We ran PET-OMAD-S (machine-learned potential) on BaBeSi (space group Pnma) and found that its incompressibility is 40 GPa.
When In$_3$Ga$_3$AlSb$_7$ (space group R3m) is calculated with PBEsol, the incompressibility is 47 GPa.
When BaPdO3 (space group P63mc) is calculated with LAK, the cell volume per atom is 15.7 Å³/atom.
When MgZnS2 (space group I41/amd) (on the lattice of MgCdS2) is calculated with HSE06, the theoretical band gap is 1.83 eV.
We ran PBEsol on MoB$_2$ (space group P6$_3$/mmc) (lattice fixed to that of CrB$_2$) (remark: without LO-TO splitting) and found that its highest Γ-point phonon frequency is 1091 cm-1.
We ran r2SCAN on Ta$_6$O (space group C2/m) (-2.4% isotropic strain within the (001) plane) (remark: without LO-TO splitting) and found that its highest Γ-point phonon frequency is 654 cm-1.
When MnAgGa (space group P63/mmc) (on the lattice of MnCuGa) is calculated with PBEsol, the magnetic moment is 0.90 μ_B/atom.
When Be4Zn4S7Se (space group P3m1) is calculated with r2SCAN, the directionally averaged hole effective mass (harmonic mean) is 0.592 m₀.
We ran r2SCAN on Al$_5$P$_4$As (space group I-4m2) and found that its theoretical band gap is 1.84 eV.
When low-pressure Mg$_3$BN$_3$ is calculated with AM05, the energy relative to the P4/mmm phase is -32.13 meV per atom.
We ran PET-OMat-S (machine-learned potential) on PdZnF$_4$ (space group I-4) (remark: without LO-TO splitting) and found that its highest Γ-point phonon frequency is 520 cm-1.
We ran r2SCAN on CuNi$_2$Al$_3$ (space group P4/mmm) and found that its lowest ω$_{opt}$(Γ) (< 0 if imaginary) is 133.5 cm-1.
We ran LDA on NiAs-type MgTe (space group P63/mmc) (-3% biaxial strain in the (11-20) plane) and found that its energy relative to the unstrained structure is 13.74 meV per atom and its mean biaxial stress (tension positive) is -2.896 GPa.
When KSrHgAs (space group F-43m) is calculated with WC, the average electron effective mass is 0.18 m₀.
We ran HSE06 on TaV$_3$Pt$_4$Al$_4$ (space group P-43m) and found that its formation enthalpy is -0.69 eV/atom.
We ran PBEsol on GeSi$_5$C$_2$ (space group Amm2) (pressure: 1.5 GPa) and found that its electronic density of states near the Fermi level (within about 0.2 eV) is 0.153 states/eV per atom.
When Ag$_5$In (space group P-62m) is calculated with r²SCAN+rVV10, the cell volume per atom is 17.6 Å³/atom.
When Na$_2$LiTl$_2$Br$_5$ (space group C2/m) is calculated with r2SCAN, the formation enthalpy is -1.51 eV/atom.
We ran vdW-DF-cx on BaCaMg$_2$In$_2$ (space group P-3m1) and found that its electronic density of states near the Fermi level (within about 0.2 eV) is 0.594 states/eV per atom.
When Ca$_2$CdZnSe$_4$ (space group R3m) is calculated with PBEsol, the directionally averaged hole effective mass (harmonic mean) is 0.455 m₀.
When Ga$_2$AlP$_2$Bi (space group Imm2) is calculated with BEEF-vdW, the formation enthalpy is -0.23 eV/atom.
When LuTiSn (space group P4/nmm) is calculated with MACE-MPA-0 (machine-learned potential), the lowest ω$_{opt}$(Γ) (< 0 if imaginary) is 51.54 cm-1.
We ran WC on InGaAl2Sb4 (space group #8) and found that its cell volume per atom is 30.7 Å³/atom.
We ran PBEsol on Li2CaCl2Br2 (space group Cmmm) and found that its cell volume per atom is 23.1 Å³/atom.